{"formula": "lithium oxide", "sg": "#136", "case": "(101) slab, 10.0 Å film", "xc": "HSE06 hybrid DFT", "CBM depth below vacuum [eV]": 0.83}
{"formula": "SrCa2N2", "sg": "P-3m1", "case": "(11-20) surface, 11.8 Å film", "xc": "r²SCAN+rVV10", "CBM depth below vacuum [eV]": 1.98}
{"formula": "CdAlCl4", "sg": "#2", "case": "nanosheet, 2 layers", "xc": "r²SCAN+rVV10", "CBM depth below vacuum [eV]": 3.33}
{"formula": "half-Heusler ScNiSb", "sg": "#216", "case": "(110) slab, 12.8 Å film", "xc": "HSE06 hybrid DFT", "CBM depth below vacuum [eV]": 3.48}
{"formula": "aluminum sulfide", "sg": "#12", "case": "(100) slab, 7.4 Å film", "xc": "r2SCAN meta-GGA", "CBM depth below vacuum [eV]": 4.35}
{"formula": "Cu2HfS3", "sg": "#11", "case": "(100) slab, 12.1 Å film", "xc": "HSE06 hybrid DFT", "CBM depth below vacuum [eV]": 4.04}
{"formula": "Rb3TaSe2Po2", "sg": "#42", "case": "(110) slab, 17.0 Å film", "xc": "HSE12", "CBM depth below vacuum [eV]": 2.81}
{"formula": "Cu2HgSiS3Se", "sg": "#8", "case": "(010) slab, 3.9 Å film", "xc": "r2SCAN meta-GGA", "CBM depth below vacuum [eV]": 4.73}
{"formula": "BiAsSe3", "case": "nanosheet", "xc": "HISS+SOC", "remark": "doubtful", "CBM depth below vacuum [eV]": 5.13}
{"formula": "Hf2TiS6", "case": "neutral S-on-Hf antisite defect (SHf) in a sheet, 36-atom cell", "xc": "r²SCAN+D3(BJ)", "remark": "doubtful", "CBM depth below vacuum [eV]": 5.29}
{"formula": "CdHgSSe", "sg": "#31", "case": "(100) slab, 10.6 Å film", "xc": "HSE06 hybrid DFT", "CBM depth below vacuum [eV]": 4.38}
{"formula": "KNaPdS2", "sg": "#36", "case": "(010) slab, 11.0 Å film", "xc": "r2SCAN meta-GGA", "CBM depth below vacuum [eV]": 3.33}
{"formula": "distrontium cerate", "sg": "#55", "case": "(010) slab, 10.3 Å film", "xc": "DFT (PBEsol)", "CBM depth below vacuum [eV]": 1.92}
{"formula": "CoSBr", "sg": "#12", "case": "nanosheet, 1 layer", "xc": "rev-vdW-DF2", "CBM depth below vacuum [eV]": 5.01}
{"formula": "In3Ga2P5", "sg": "Imm2", "case": "(100) surface, 8.0 Å film", "xc": "TASK", "CBM depth below vacuum [eV]": 3.49}
{"formula": "TlCuSe", "sg": "#129", "case": "nanosheet, 1 layer", "xc": "MS0", "CBM depth below vacuum [eV]": 2.39}